Computed values

Sn5PbSiO8 [Imm2], far pair
functional: DFT-HSE06
remark: doubtful: the cells may differ in a second way, such as a distortion that only some of them made, so their differences needn't come from the stated change
interaction energy of the pair (negative for attraction): -0.078 eV